A surface Ti atom (bonded to 5 O, and to F of the adsorbate; 0.7 Å below the adsorbate-free surface's top heavy atom; one of 2 alike) beside intact adsorbed MoF6 on clean anatase TiO2(101) (0.86 nm⁻² coverage) was studied in r²SCAN ΔSCF on r²SCAN+rVV10 geometries (remark: its lab check passed, but had no case like this; its calibration, in a metal, may not carry over; at best metastable, as a reacted form is lower; less sure for a transition metal in a compound), where its Ti 2p3/2 core ionization energy (relative to the vacuum level of the surface with no adsorbate, calibrated using one experimental peak) equals 463.42 eV. Within PBEsol ΔSCF on r²SCAN+rVV10 geometries, a surface Ti atom (bonded to 5 N, and to N of the adsorbate; level with the adsorbate-free surface's top heavy atom; one of 3 alike) beside intact adsorbed Hf(NEtMe)4 on bare TiN(100) (coverage 0.56 per nm²) (remark: its lab check passed, but had no case like this; its calibration, in a metal, may not carry over) is found to have an EB(Ti 2p3/2) (EF = 0, calibrated to one experimental line) of 454.88 eV. A surface Ti atom (bonded to 8 Si, and to Si and Br of the adsorbate; level with the adsorbate-free surface's top heavy atom; one of 2 alike) beside reacted SiBr4 (split into Br2Si (on Si and Ti) and 2 × Br (on Ti)) on pristine (001) facet of C54-type TiSi2 (0.64 nm⁻² coverage) was studied in RPBE ΔSCF on r²SCAN+rVV10 geometries (remark: its lab check passed, but had no case like this; the thin slab distorts; the surface is metastable, as it has a lower form; its calibration, in a metal, may not carry over; other products may be lower), where its EB(Ti 2p3/2) (EF = 0, calibrated to one experimental line) equals 453.79 eV. Within PBEsol ΔSCF on r²SCAN+rVV10 geometries, a Ti atom (in C9H21O3Ti; bonded to 3 O, and to 3 O of the surface) of the adsorbed product of the step O-H* + Ti(OiPr)4 → O-Ti(OiPr)3* + iPrOH on hydroxylated monoclinic ZrO2(001), with 7.5 bridging OH per nm² (coverage 0.93 per nm²) (remark: its lab check passed, but had no case like this; its calibration, in a metal, may not carry over; the product may have lower forms; less sure for a transition metal in a compound) is found to have a Ti 2p3/2 core ionization energy (relative to the vacuum level of the surface with no adsorbate, calibrated using one experimental peak) of 462.10 eV. A Ti atom (bonded to 4 Br, and to O and 2 Ru of the surface) of intact adsorbed TiBr4 on Ru(0001), with a quarter layer of O in hcp hollows (2×2) (coverage 0.99 per nm²) was studied in RPBE ΔSCF on r²SCAN+rVV10 geometries (remark: its lab check passed, but had no case like this; partly dissociated, with a bond stretched by over 18%; its calibration, in a metal, may not carry over; at best metastable, as a reacted form is lower; a bond of the surface opens; less sure for a transition metal in a compound), where its EB(Ti 2p3/2) (EF = 0, calibrated to one experimental line) equals 455.20 eV.